First-principles data

ωB97M-V/SMD//B3LYP-D4 gives the second transition state in the aqueous cleavage of the Sc-O bond of Sc(OH)2(H2O)-OSc(OH)2(H2O) (a cluster model of Sc2O3) by H3PO4 (3 further explicit waters, etchant at 1 mol/L, a path on which the metal first binds the new group; at this point: Sc-O breaks and H transfer) a bond order (Wiberg) of the Sc–O linkage to the departing fragment of 0.20, an IAO-derived charge of the scandium center of 1.32 e and an IAO partial charge of the leaving oxygen atom of -0.76 e.

ωB97M-V/SMD//B3LYP-D4 predicts that the first intermediate in the wet H$_2$O$_2$ etch of Sc$_2$O$_3$, cleaving the Sc-O bond of the cluster model ScF$_2$(H$_2$O)-OSc(OH)$_2$(H$_2$O) in aqueous solution with the O-O bond of H$_2$O$_2$ retained (3 further explicit waters, etchant at 1 mol/L, a path on which the metal first binds the new group; at this point: with the bond whole and a new group other than water on the metal) has a bond order (Wiberg) of the Sc–O linkage to the departing fragment of 0.48, an IAO-derived charge of the scandium center of 1.40 e and an IAO partial charge of the leaving oxygen atom of -0.82 e.

ωB97M-V/SMD//B3LYP-D4 predicts that the third transition state (TS3) for H$_2$O$_2$ cleaving the Sc-O bond of the Sc(OH)F(H$_2$O)-OSc(OH)$_2$(H$_2$O) cluster model of Sc$_2$O$_3$ in aqueous solution, with the O-O bond of H$_2$O$_2$ retained (3 further explicit waters, etchant at 1 mol/L, a path on which the metal first binds the new group; at this point: Sc-O breaks) has a bond order (Wiberg) of the Sc–O linkage to the departing fragment of 0.07, an IAO-derived charge of the scandium center of 1.46 e and an IAO partial charge of the leaving oxygen atom of -0.84 e.